Relaxed structures from a DFT study of interstitial H near the interface of HfO2 on Ge(001)

They can include metastable forms and reference structures, such as a clean host or a free molecule. Learned potentials proposed many of the starting structures, and made any amorphous part.

A periodic cell (Ge176H9Hf74O172, net moment 1 μB), relaxed in HSE06:
431
Lattice="11.3521 11.3521 0 -11.3521 11.3521 0 -0.0988 -0.4446 27.7928" pbc="T T T"
Ge -5.416 7.846 0.432
Ge -0.208 8.798 0.419
Ge -0.289 20.183 0.419
Ge 0.425 2.476 0.493
Ge -3.16 5.5 0.485
Ge 5.896 7.981 0.49
Ge 0.389 13.82 0.488
Ge -3.165 16.894 0.518
Ge -2.486 11.293 0.614
Ge -8.643 11.405 0.608
Ge 2.698 11.414 0.597
Ge 8.752 11.363 0.646
Ge 3.319 5.047 0.69
Ge -6.241 14.632 0.689
Ge 5.13 14.625 0.678
Ge 3.33 16.397 0.677
Ge -3.983 9.529 1.44
Ge -1.507 7.04 1.635
Ge 7.097 9.822 1.717
Ge -1.518 18.41 1.669
Ge 4.221 12.748 1.935
Ge 1.305 21.277 1.947
Ge -1.244 1.417 2.039
Ge 1.48 4.123 1.973
Ge 4.246 6.933 1.957
Ge 1.328 9.921 1.966
Ge -7.203 12.809 1.977
Ge -4.399 15.492 2.044
Ge 1.486 15.462 1.954
Ge 6.972 15.475 2.046
Ge 4.263 18.283 1.963
Ge -1.259 12.758 2.067
H -5.079 10.477 2.329
Ge -0.058 5.63 3.142
Ge 5.68 11.246 3.208
Ge -0.048 16.988 3.154
Ge -2.858 19.79 3.249
Ge -2.807 8.381 3.252
Ge 2.797 8.435 3.27
Ge 2.795 19.805 3.255
Ge -2.828 2.763 3.353
Ge -2.853 14.127 3.354
Ge 2.75 2.731 3.494
Ge -5.683 5.613 3.473
Ge 5.655 5.625 3.478
Ge -11.337 11.28 3.501
Ge 0.025 11.274 3.508
Ge -5.868 11.48 3.479
Ge 2.799 14.045 3.455
Ge -1.433 4.258 4.709
Ge 1.359 6.999 4.655
Ge 4.246 9.862 4.684
Ge 7.099 12.63 4.694
Ge -1.431 15.605 4.705
Ge 1.38 18.354 4.654
Ge 4.22 4.17 4.825
Ge -4.26 7.078 4.778
Ge 7.098 7.076 4.779
Ge -1.478 9.828 4.757
Ge 9.88 9.821 4.759
Ge -7.187 9.881 4.763
Ge -4.257 12.723 4.798
Ge 4.23 15.505 4.806
Ge 1.396 1.333 4.926
Ge 1.421 12.686 4.908
Ge 2.772 5.618 6.143
Ge -0.028 8.402 6.132
Ge 5.691 14.067 6.141
Ge 2.785 16.958 6.131
Ge -0.019 19.752 6.132
Ge -0.058 2.819 6.201
Ge -2.845 5.644 6.177
Ge -5.716 8.483 6.167
Ge 5.646 8.474 6.168
Ge 2.872 11.24 6.216
Ge -2.876 11.264 6.178
Ge 8.479 11.258 6.167
Ge -5.676 14.13 6.213
Ge -0.042 14.166 6.187
Ge -2.84 16.995 6.179
Ge -8.538 11.249 6.282
Ge -7.157 7.03 7.548
Ge -1.477 1.355 7.584
Ge -4.271 4.173 7.551
Ge 1.397 4.219 7.602
Ge -1.422 7.03 7.614
Ge 4.194 7.037 7.555
Ge 1.393 9.811 7.562
Ge -4.286 9.874 7.604
Ge 7.073 9.871 7.6
Ge -7.075 12.695 7.63
Ge -1.464 12.71 7.579
Ge 4.291 12.686 7.609
Ge -4.268 15.568 7.595
Ge 1.403 15.57 7.595
Ge -1.416 18.382 7.611
Ge 1.356 21.16 7.604
Ge -5.729 5.592 8.943
Ge -0.055 -0.095 8.984
Ge -2.86 2.795 9.012
Ge 2.831 2.786 8.999
Ge -0.012 5.614 9.034
Ge 5.62 5.62 8.973
Ge -8.571 8.406 9.018
Ge 2.783 8.414 9.016
Ge -2.838 8.478 9.015
Ge 8.519 8.48 9.016
Ge -5.674 11.271 9.046
Ge -0.028 11.256 8.958
Ge 5.683 11.269 9.041
Ge -2.852 14.15 9.012
Ge 2.842 14.13 8.982
Ge -0.007 16.963 9.03
Ge 1.39 1.328 10.339
Ge -4.298 7.019 10.324
Ge 7.059 7.038 10.341
Ge 1.399 12.68 10.33
Ge -1.395 4.171 10.436
Ge 4.222 4.221 10.448
Ge -7.138 9.834 10.389
Ge 4.216 9.839 10.39
Ge -4.247 12.714 10.424
Ge 7.102 12.712 10.427
Ge -1.389 15.523 10.436
Ge 4.224 15.567 10.439
Ge 1.358 7.037 10.485
Ge -1.41 9.884 10.48
Ge 9.929 9.883 10.5
Ge 1.36 18.384 10.487
Ge -2.833 5.678 11.737
Ge -2.828 17.031 11.736
Ge 0.025 2.685 11.827
Ge -5.731 8.382 11.762
Ge 5.624 8.397 11.771
Ge -8.568 11.274 11.759
Ge 2.785 11.276 11.759
Ge 0.03 14.033 11.823
Ge -5.689 14.113 11.815
Ge 5.661 14.113 11.816
Ge 2.736 5.583 11.894
Ge -2.785 11.375 11.883
Ge 8.56 11.38 11.895
Ge 2.737 16.929 11.891
Ge -0.009 8.471 11.973
Ge -0.007 19.819 11.976
Ge -4.088 4.096 13.104
Ge -4.314 9.911 13.069
Ge 7.036 9.921 13.084
Ge -4.085 15.448 13.098
Ge -7.163 6.985 13.245
Ge 4.193 6.989 13.242
Ge -7.203 12.725 13.165
Ge 4.146 12.728 13.166
Ge 1.318 4.145 13.312
Ge -1.469 7.009 13.342
Ge -9.893 9.932 13.34
Ge 1.457 9.936 13.341
Ge 1.317 15.496 13.309
Ge -1.464 18.356 13.343
Ge -1.325 1.351 13.418
Ge -1.324 12.699 13.412
Ge -5.451 5.644 14.299
Ge -5.448 16.997 14.295
Ge -5.86 11.176 14.43
Ge 5.489 11.185 14.436
Ge -0.559 5.097 14.529
Ge -3.172 8.367 14.546
Ge 8.186 8.365 14.541
Ge -0.558 16.444 14.532
Ge -2.27 3.301 14.577
Ge -8.185 8.741 14.634
Ge 3.171 8.744 14.624
Ge -2.271 14.65 14.571
Ge 2.606 2.538 14.691
O -4.578 7.214 14.695
O 6.778 7.214 14.691
Ge 2.602 13.893 14.689
Ge 0.253 0.087 14.913
Ge 0.248 11.44 14.917
O -6.994 10.015 15.215
O 4.359 10.017 15.215
O 1.469 1.336 15.519
O 1.461 12.694 15.517
H -5.041 11.831 15.557
H 6.306 11.847 15.561
O -5.493 5.191 16.003
H -0.114 5.346 15.958
O -5.485 16.54 15.998
H -0.111 16.689 15.962
O -7.838 14.186 16.127
O 3.514 14.189 16.123
O 2.596 8.438 16.219
O -3.367 8.808 16.248
O 8 8.801 16.245
O 2.585 19.798 16.231
O -2.713 3.023 16.261
O -0.473 10.777 16.34
O 10.89 10.771 16.334
O -2.722 14.367 16.252
O 3.006 5.612 16.359
O 2.993 16.973 16.362
O -2.893 5.932 16.67
O -2.891 17.28 16.669
Hf 6.578 7.104 16.846
Hf -4.78 7.107 16.851
O 0.03 7.882 16.997
O 0.011 19.241 17.007
O -6.389 8.082 17.157
O 4.971 8.08 17.154
O -7.032 11.892 17.345
O 4.314 11.888 17.337
Hf 1.827 6.883 17.416
Hf 1.814 18.24 17.425
Hf -3.889 4.172 17.462
Hf 4.013 9.805 17.543
O -9.276 10.639 17.531
O 2.072 10.641 17.501
O -3.267 11.831 17.514
O 8.083 11.841 17.501
O -5.596 14.369 17.506
O 5.757 14.37 17.505
Hf -3.888 15.522 17.456
Hf 3.963 4.379 17.556
Hf -7.333 9.812 17.55
Hf 3.956 15.734 17.553
Hf -8.939 12.648 17.729
Hf 2.407 12.646 17.72
O 0.25 5.62 17.91
O 0.242 16.975 17.91
Hf 0.25 9.684 18.033
Hf 6.201 12.445 17.96
Hf -5.145 12.451 17.98
Hf 0.242 21.041 18.043
O 2.191 3.315 18.117
O 2.179 14.669 18.106
Hf -1.53 6.686 18.165
Hf -3.188 9.803 18.169
Hf 8.166 9.809 18.154
O -5.262 10.284 18.201
O 6.101 10.282 18.185
Hf -1.536 18.049 18.175
O -5.533 5.62 18.35
O 5.82 5.618 18.345
Hf -1.63 1.532 18.537
O -3.782 7.707 18.525
O 7.583 7.702 18.518
Hf -1.635 12.875 18.549
O 0.484 1.201 18.581
O 0.473 12.549 18.576
O -1.51 8.597 18.75
O -1.508 19.955 18.794
O 2.785 5.655 18.894
O 1.876 8.31 18.869
O -1.51 10.872 18.916
O 9.851 10.877 18.868
O 2.779 17.013 18.892
O 1.835 19.66 18.898
O -0.915 3.463 18.966
O -3.054 5.248 18.96
O -3.343 14.053 18.956
O 8.02 14.059 18.961
O -0.921 14.813 18.964
O -3.055 16.596 18.958
Hf 0.886 4.255 19.29
Hf 0.879 15.605 19.286
O -7.419 9.861 19.563
O 3.953 9.875 19.554
O 2.865 12.467 19.746
O -8.479 12.467 19.761
Hf -4.593 6.433 19.925
O -5.622 12.317 19.871
O 5.737 12.316 19.853
O -7.112 15.107 19.877
O 4.227 15.107 19.855
Hf -4.59 17.785 19.921
O 0.662 10.213 20.015
O -3.641 10.177 20.14
O 7.738 10.176 20.126
O 0.605 21.566 20.052
O -1.132 6.127 20.166
O -1.131 17.474 20.168
Hf -2.306 4.026 20.459
O -5.398 8.159 20.524
O 5.956 8.156 20.511
Hf -2.305 15.382 20.457
O -1.293 1.366 20.611
Hf -5.643 10.235 20.568
Hf 5.736 10.236 20.564
O -1.313 12.741 20.625
Hf 0.99 0.847 20.665
Hf -8.949 9.092 20.747
Hf 2.425 9.098 20.722
Hf 0.98 12.191 20.658
O 1.241 2.868 20.825
Hf 3.391 5.43 20.849
O 1.231 14.217 20.82
Hf 3.387 16.78 20.842
Hf -6.934 13.439 20.911
Hf 4.412 13.432 20.881
O 1.234 5.435 21.007
Hf -1.846 10.433 21.019
Hf 9.554 10.409 20.979
O 1.232 16.786 21.003
O -3.532 5.423 21.324
O 3.345 7.352 21.328
O -3.518 16.795 21.323
O 3.334 18.703 21.334
O -6.003 5.777 21.462
O 5.357 5.778 21.468
O -0.907 3.918 21.905
Hf -0.375 6.74 21.921
O -1.828 8.592 21.901
O -0.914 15.283 21.915
Hf -0.382 18.098 21.928
O -1.812 19.933 21.901
O -3.295 3.017 22.045
O -7.177 9.549 22.03
O 4.183 9.552 22.013
O -9.334 10.832 21.995
O 2.025 10.831 21.98
O -3.302 14.385 22.041
O 0.894 8.313 22.089
O 0.89 19.673 22.126
O -5.922 11.667 22.238
O 5.432 11.667 22.214
O -0.422 11.22 22.331
Hf -6.2 7.754 22.4
Hf 5.16 7.765 22.395
O 10.915 11.22 22.355
O -2.989 11.518 22.395
O 8.372 11.501 22.361
O 3.034 4.388 22.53
O -8.141 13.095 22.482
O 3.216 13.087 22.466
O -6.013 14.491 22.52
O 5.333 14.481 22.474
O 3.031 15.726 22.515
Hf 1.007 3.893 22.619
Hf 1.006 15.253 22.613
Hf -1.684 1.85 22.739
O 6.752 9.226 22.717
Hf -1.693 13.23 22.748
Hf -4.598 4.485 22.758
O -4.601 9.209 22.752
Hf -4.586 15.862 22.758
O -1.817 6.44 23.341
Hf -7.706 11.225 23.299
Hf 3.658 11.216 23.284
O 0.354 2.057 23.387
O -4.59 6.689 23.359
O 6.764 6.718 23.359
Hf 0.633 9.864 23.409
O 0.347 13.422 23.383
O -1.812 17.798 23.357
Hf 0.607 21.228 23.447
O 0.637 5.724 23.515
O 0.653 17.087 23.511
Hf -2.968 8.194 23.644
Hf 8.382 8.208 23.637
Hf 6.804 11.158 23.731
Hf -4.563 11.135 23.764
Hf 3.847 14.541 23.949
Hf -7.503 14.57 23.979
O -6.761 7.488 24.323
O 4.608 7.498 24.326
O 2.465 9.827 24.264
O -8.907 9.859 24.305
O -1.799 3.395 24.412
O -0.983 9.043 24.403
O -1.829 14.759 24.426
O -1.014 20.417 24.43
O -6.351 10.431 24.634
O 5.007 10.434 24.616
O -1.947 12.329 24.623
O 9.307 12.328 24.613
O 1.863 3.697 24.662
O -3.958 4.535 24.713
O 6.73 12.966 24.743
O 1.868 15.047 24.659
O -3.984 15.958 24.703
O 4.902 16.063 24.714
O 4.867 4.736 24.794
O -4.529 12.931 24.803
O -3.333 9.887 24.887
O 7.984 9.891 24.879
O 3.093 12.746 24.901
O -8.242 12.759 24.918
Hf -1.979 5.373 25.04
O -11.05 11.207 25.129
O 0.361 11.185 25.094
Hf -2.007 16.741 25.06
Hf 1.133 1.723 25.23
Hf 1.122 13.073 25.218
Hf -5.273 6.279 25.262
Hf 6.083 6.313 25.277
Hf 1.446 5.726 25.442
Hf 1.443 17.081 25.439
O -3.23 6.989 25.453
O -3.229 18.375 25.457
Hf -7.68 8.857 25.57
Hf 3.682 8.868 25.561
Hf -1.563 10.603 25.554
Hf 9.724 10.627 25.582
Hf 8.268 13.778 25.623
O 2.198 7.512 25.691
Hf -2.991 13.718 25.691
O 2.177 18.876 25.701
O -0.361 5.742 26.143
O -0.36 17.077 26.145
O -6.119 7.764 26.634
O -0.142 2.457 26.661
O 5.244 7.823 26.654
O -0.21 13.768 26.652
O -2.689 4.079 26.941
O 2.552 4.949 26.94
H 0.43 7.964 26.942
O -2.733 15.47 26.95
O 2.595 16.309 26.916
H 0.299 19.369 26.907
O -2.767 11.89 26.983
O 8.51 11.927 26.983
H -5.893 13.749 27.076
H 5.493 13.794 27.052
O 3.361 9.953 27.231
O -7.955 9.947 27.252
O -4.701 5.906 27.53
O -1.322 9.781 27.538
O 9.856 9.764 27.582
O -9.772 12.228 27.607
O 1.556 12.237 27.607
O -4.64 17.429 27.622

A periodic cell (Ge176H9Hf74O172, charge -1), relaxed in HSE06:
431
Lattice="11.3521 11.3521 0 -11.3521 11.3521 0 -0.0988 -0.4446 27.7928" pbc="T T T"
Ge -0.299 8.834 0.342
Ge 0.353 2.433 0.488
Ge -5.493 7.961 0.52
Ge 5.823 7.953 0.525
Ge 0.376 13.765 0.489
Ge -3.234 16.873 0.549
Ge -0.262 20.108 0.478
Ge -3.212 5.532 0.553
Ge -8.686 11.408 0.619
Ge 3.274 16.355 0.641
Ge 3.286 5.008 0.657
Ge 8.782 11.262 0.716
Ge 2.639 11.353 0.651
Ge -6.252 14.617 0.721
Ge 5.088 14.594 0.664
Ge -3.208 11.862 0.771
H -4.403 12.794 1.147
Ge -1.525 7.067 1.631
Ge -4.246 9.796 1.685
Ge 7.07 9.77 1.738
Ge -1.543 18.36 1.693
Ge 1.448 4.087 1.944
Ge 4.188 12.717 1.93
Ge 4.2 18.238 1.942
Ge 4.172 6.901 1.967
Ge 1.243 9.863 1.962
Ge -7.157 12.725 1.963
Ge -1.334 12.724 1.993
Ge 1.465 15.407 1.954
Ge 6.92 15.448 2.05
Ge 1.311 21.248 1.981
Ge -1.262 1.379 2.084
Ge -4.42 15.473 2.103
Ge -0.087 5.62 3.128
Ge -2.869 8.418 3.22
Ge -5.689 11.189 3.202
Ge 5.658 11.229 3.205
Ge -0.058 16.939 3.163
Ge 2.744 8.422 3.269
Ge -2.873 19.754 3.265
Ge 2.785 19.757 3.276
Ge -2.812 14.129 3.376
Ge 8.488 14.096 3.356
Ge 5.618 5.626 3.485
Ge -0.047 11.263 3.459
Ge -8.585 14.032 3.455
Ge 2.789 14.02 3.461
Ge 5.625 16.949 3.469
Ge 0.018 22.603 3.529
Ge -1.445 4.238 4.696
Ge 1.34 6.967 4.653
Ge -7.121 9.841 4.693
Ge -1.501 9.804 4.745
Ge 4.219 9.842 4.673
Ge -4.271 12.618 4.666
Ge 7.077 12.606 4.696
Ge -1.438 15.605 4.744
Ge 1.356 18.322 4.659
Ge 4.201 4.139 4.807
Ge -4.268 7.061 4.751
Ge 7.075 7.061 4.793
Ge 4.209 15.481 4.811
Ge -1.484 21.147 4.767
Ge -9.938 12.671 4.921
Ge 1.373 12.661 4.872
Ge 2.76 5.588 6.129
Ge -0.041 8.385 6.114
Ge -2.892 11.25 6.146
Ge -5.669 14.054 6.124
Ge 5.678 14.052 6.141
Ge 2.77 16.933 6.135
Ge -0.027 19.727 6.133
Ge -0.052 2.805 6.185
Ge -2.852 5.631 6.159
Ge -5.707 8.454 6.16
Ge 5.631 8.472 6.166
Ge -8.481 11.226 6.223
Ge 2.845 11.233 6.191
Ge 8.468 11.241 6.162
Ge -0.043 14.152 6.192
Ge -2.848 16.995 6.192
Ge -4.27 4.158 7.536
Ge 4.191 7.007 7.53
Ge 1.388 9.791 7.54
Ge -4.275 15.509 7.54
Ge 4.199 18.355 7.532
Ge -1.472 1.339 7.559
Ge 1.392 4.206 7.601
Ge -1.425 7.017 7.602
Ge -4.277 9.86 7.59
Ge 7.068 9.861 7.602
Ge -7.055 12.677 7.607
Ge -1.475 12.688 7.556
Ge 4.275 12.669 7.598
Ge 1.396 15.553 7.607
Ge -1.422 18.376 7.627
Ge 1.393 21.145 7.555
Ge -0.029 -0.108 8.937
Ge -5.719 5.578 8.932
Ge 5.629 5.585 8.931
Ge -0.028 11.242 8.931
Ge -2.85 2.782 8.987
Ge 2.847 2.774 8.975
Ge -0.013 5.609 9.033
Ge -8.558 8.388 8.988
Ge 2.787 8.392 8.982
Ge -2.825 8.472 9.008
Ge 8.522 8.478 9.023
Ge -5.65 11.265 9.036
Ge 5.686 11.266 9.036
Ge -2.848 14.135 8.988
Ge 2.845 14.121 8.983
Ge -0.01 16.956 9.043
Ge 1.396 1.32 10.304
Ge -4.282 7.008 10.31
Ge 7.064 7.01 10.319
Ge -7.119 9.81 10.348
Ge 1.392 12.665 10.31
Ge -1.399 4.157 10.422
Ge 4.238 4.212 10.429
Ge 4.225 9.806 10.354
Ge -4.218 12.711 10.423
Ge 7.125 12.711 10.42
Ge -1.403 15.511 10.433
Ge 4.24 15.557 10.431
Ge 1.374 7.038 10.475
Ge -1.387 9.878 10.473
Ge 9.961 9.885 10.481
Ge 1.375 18.388 10.481
Ge -2.834 5.66 11.733
Ge -5.708 8.38 11.74
Ge 2.792 11.242 11.703
Ge -8.551 11.252 11.69
Ge -2.836 17.022 11.745
Ge 0.037 2.683 11.799
Ge 5.638 8.383 11.751
Ge 0.034 14.03 11.806
Ge -5.668 14.113 11.803
Ge 5.68 14.106 11.807
Ge 2.756 5.586 11.876
Ge -2.738 11.38 11.886
Ge 8.606 11.385 11.889
Ge 2.758 16.932 11.876
Ge 0.019 8.477 11.976
Ge 0.018 19.833 11.979
Ge -4.289 9.92 13.04
Ge -4.097 4.098 13.124
Ge 7.057 9.926 13.05
Ge -7.198 12.693 13.082
Ge 4.149 12.684 13.089
Ge -4.103 15.459 13.134
Ge -7.143 6.997 13.229
Ge 4.203 6.998 13.241
Ge 1.337 4.138 13.27
Ge -1.446 6.998 13.313
Ge -9.854 9.974 13.325
Ge 1.488 9.964 13.347
Ge 1.338 15.487 13.273
Ge -1.453 18.367 13.332
Ge -1.278 1.366 13.434
Ge -1.281 12.713 13.444
Ge -5.454 5.664 14.32
Ge -5.458 17.025 14.338
Ge -5.818 11.215 14.387
Ge 5.526 11.211 14.406
Ge -0.527 5.094 14.506
Ge -3.143 8.366 14.497
Ge 8.197 8.387 14.528
Ge -0.526 16.45 14.5
Ge 2.698 2.575 14.602
Ge -2.253 3.315 14.571
Ge -8.132 8.781 14.594
Ge 3.211 8.774 14.622
Ge 2.689 13.914 14.605
Ge -2.253 14.672 14.571
O -4.54 7.215 14.707
O 6.801 7.229 14.721
Ge -10.967 11.527 14.935
Ge 0.369 11.517 14.961
O -6.906 10.023 15.206
O 4.439 10.018 15.229
H 6.315 11.937 15.505
H -5.028 11.955 15.475
O -9.74 12.765 15.548
O 1.606 12.753 15.561
O 3.896 14.449 15.694
O -7.462 14.47 15.702
H -0.076 5.344 15.934
H -0.079 16.69 15.93
O -5.461 5.26 16.041
O -5.467 16.634 16.062
O 3.084 5.643 16.195
O -8.654 8.433 16.194
O 2.692 8.436 16.227
O -3.276 8.808 16.204
O 8.022 8.841 16.23
O 3.098 16.983 16.16
O -2.682 3.06 16.252
O -2.666 14.438 16.261
O -0.279 22.133 16.349
O -0.307 10.792 16.386
O -2.821 5.948 16.696
O -2.828 17.332 16.704
Hf -4.651 7.138 16.874
Hf 6.691 7.163 16.89
O 0.192 7.796 16.933
O 0.216 19.134 16.896
Hf 4.127 4.38 17.318
O -6.318 8.016 17.264
O 5.019 8.02 17.3
Hf 4.142 15.729 17.294
Hf 2.005 18.152 17.346
Hf 1.981 6.806 17.38
O -9.094 10.626 17.391
O 2.236 10.621 17.434
O 4.376 12.034 17.438
O -6.976 12.05 17.422
Hf -3.761 4.214 17.529
Hf -7.133 9.816 17.501
Hf 4.197 9.818 17.524
O -3.095 11.913 17.52
O -5.462 14.41 17.46
O 5.886 14.391 17.464
Hf -3.761 15.589 17.531
O 8.253 11.891 17.572
O -5.131 10.39 17.722
O 6.197 10.378 17.824
O 2.371 3.235 17.859
O 0.376 5.586 17.932
Hf 0.511 9.574 17.937
Hf -8.882 12.55 17.902
Hf 2.474 12.552 17.918
O 2.388 14.588 17.853
O 0.387 16.955 17.928
Hf 0.548 20.915 17.881
Hf -5.053 12.502 17.997
Hf 6.296 12.496 18.036
Hf -1.387 6.79 18.122
Hf -3.087 9.909 18.073
Hf -1.368 18.162 18.099
Hf 8.251 9.9 18.157
O -1.375 20.21 18.341
O -5.311 5.615 18.387
O -1.389 8.827 18.434
O -5.306 16.981 18.407
O -3.626 7.754 18.538
O 0.474 1.236 18.641
O 7.72 7.78 18.57
O 0.493 12.615 18.65
Hf -1.597 12.921 18.639
Hf -1.608 1.546 18.697
O 3.003 5.568 18.745
O 3.026 16.916 18.716
O 2.056 19.606 18.797
O -0.862 3.51 18.937
O 1.993 8.245 18.855
O -0.858 14.881 18.909
O -2.836 5.266 19.025
O -3.327 14.078 18.995
O 8.017 14.068 19.01
O -2.822 16.633 19.032
Hf 1.037 4.095 19.135
Hf 1.043 15.455 19.116
O -1.587 11.053 19.348
O 9.736 11.036 19.448
O -7.241 9.869 19.549
O 4.05 9.858 19.577
O -10.418 10.237 19.817
O 0.902 10.251 19.869
O -5.568 12.227 19.888
O 5.76 12.23 19.925
O -8.485 12.404 19.874
O 2.866 12.413 19.895
O -7.058 14.993 19.889
O 4.311 14.994 19.913
Hf -4.415 6.49 19.954
O -3.779 10.075 19.986
Hf -4.413 17.849 19.965
O -0.98 18.101 20.04
O -0.984 6.654 20.067
O 7.548 10.106 20.086
Hf -2.208 3.982 20.512
Hf -2.213 15.309 20.497
O -5.358 8.133 20.59
O 5.976 8.141 20.616
Hf 0.861 0.77 20.717
Hf 3.483 5.362 20.74
Hf -8.881 9.085 20.673
Hf 2.418 9.073 20.73
Hf 0.864 12.164 20.732
Hf 3.49 16.734 20.714
O -1.35 1.842 20.805
O 1.206 2.798 20.791
O 1.399 5.305 20.788
Hf -5.632 10.227 20.774
Hf 5.651 10.219 20.768
O -1.341 13.206 20.759
O 1.212 14.185 20.778
O 1.408 16.684 20.756
Hf -6.895 13.368 20.95
Hf 4.451 13.387 20.984
Hf -2.154 10.293 21.148
O 3.354 7.292 21.301
Hf 9.161 10.332 21.263
O 3.377 18.659 21.263
O -3.399 5.47 21.368
O -3.413 16.794 21.364
O -5.917 5.745 21.452
O 5.432 5.75 21.453
O -0.81 15.914 21.791
O -0.812 4.502 21.853
Hf -0.488 18.099 21.929
Hf -0.469 6.717 21.954
O -1.982 8.482 21.967
O -9.397 10.849 22.04
O 0.853 19.699 22.024
O -2.003 19.836 21.996
O -3.255 3.098 22.12
O 0.826 8.366 22.089
O -7.238 9.521 22.065
O 4.083 9.509 22.111
O 1.92 10.861 22.077
O -3.228 14.432 22.144
O -0.574 11.188 22.186
O 10.821 11.151 22.196
O -3.19 11.536 22.296
O -5.981 11.668 22.32
Hf -6.247 7.707 22.397
Hf 5.09 7.681 22.414
O 5.347 11.647 22.366
Hf 1.067 3.955 22.498
O 3.099 4.372 22.489
O 8.194 11.573 22.498
O -8.134 13.095 22.521
O 3.183 13.107 22.525
O -5.978 14.485 22.526
Hf 1.048 15.356 22.471
O 3.088 15.752 22.466
O 5.369 14.467 22.598
Hf -4.585 4.551 22.746
O -4.645 9.292 22.741
Hf -4.587 15.886 22.744
Hf -1.81 1.842 22.847
O 6.704 9.234 22.818
Hf -1.804 13.128 22.812
O 0.226 13.511 23.241
O 0.241 2.123 23.294
O 0.83 5.817 23.424
O -4.632 6.737 23.397
O 6.711 6.668 23.431
Hf 0.514 9.883 23.422
Hf -7.765 11.22 23.363
Hf 3.519 11.247 23.382
O 0.814 17.211 23.417
Hf 0.608 21.185 23.372
O -1.807 6.463 23.507
O -1.83 17.779 23.498
Hf 8.309 8.119 23.79
Hf -3.048 8.163 23.764
Hf -4.606 11.172 23.903
Hf 6.659 11.084 23.953
Hf -7.505 14.529 23.976
Hf 3.803 14.598 23.974
O -6.796 7.486 24.342
O -8.944 9.775 24.284
O 4.563 7.498 24.365
O -1.107 9.111 24.424
O 2.302 9.872 24.388
O -1.032 20.388 24.409
O -1.92 3.341 24.468
O -2.49 12.213 24.547
O -1.873 14.645 24.485
O 1.793 15.073 24.546
O 1.829 3.669 24.582
O -4.079 4.628 24.695
O -6.403 10.431 24.684
O 4.885 10.436 24.728
O 9.376 12.246 24.693
O -4.052 15.834 24.73
O 4.785 4.729 24.849
O -4.938 13.015 24.834
O -8.365 12.714 24.921
O 2.983 12.768 24.932
O 4.751 16.101 24.874
O -3.485 9.818 25.001
O 7.969 9.849 24.993
O -11.039 11.181 25.047
O 0.079 11.36 24.988
O 6.803 12.873 24.958
Hf 1.024 1.744 25.149
Hf -2.099 5.341 25.132
Hf 1.011 13.172 25.132
Hf -2.054 16.652 25.136
Hf -5.352 6.286 25.321
Hf 5.98 6.266 25.346
Hf 1.434 5.685 25.385
Hf 1.444 17.091 25.382
O -3.299 6.984 25.544
O -3.301 18.282 25.55
Hf -7.717 8.844 25.605
Hf 3.577 8.834 25.615
Hf 9.785 10.538 25.629
Hf -3.324 13.788 25.625
O 2.148 7.474 25.741
Hf -1.726 10.602 25.689
Hf 8.373 13.626 25.819
O 2.16 18.862 25.785
O -0.372 5.623 26.075
O -0.365 17.038 26.079
O -0.288 2.354 26.645
O -6.163 7.799 26.684
O 5.174 7.793 26.683
O -0.114 13.847 26.662
O 2.539 4.868 26.889
O -2.92 12.032 26.93
O 2.515 16.222 26.878
O -2.795 4.088 26.973
H 0.434 7.834 26.991
O -2.816 15.453 26.964
H 0.323 19.287 26.966
O 8.568 11.85 27.062
H 5.48 13.747 27.055
H -5.86 13.794 27.1
O 3.334 9.885 27.301
O -8.014 9.954 27.253
O -1.388 9.714 27.475
O 9.891 9.692 27.621
O 1.482 12.126 27.634
O -9.857 12.19 27.614
O -4.712 6.031 27.65
O -4.734 17.383 27.654
